Calculated properties

Task: estimate the DFT (PBE) result for Y2O2Te (I4/mmm, No. 139).
Answer: lowest optical phonon at the zone centre (negative if imaginary) 61.90 cm⁻¹, mean electronic relative permittivity 7.417, long-wavelength refractive index (mean over directions) 2.723 and birefringence (extraordinary less ordinary index) -0.457

Q: What does DFT (PBE) give for HfZrO4 (I-4m2)?
A: The lowest optical phonon at the zone centre (negative if imaginary) is 126.9 cm⁻¹ and the mean electronic relative permittivity is 4.258.